Calculated properties

Within RPBE at r²SCAN's lattice, the N-N pair (N(i)–N(i)) in monoclinic HfO2 (charge 0, C1 symmetry) is found to have a N–N bond length at the defect of 1.143 Å.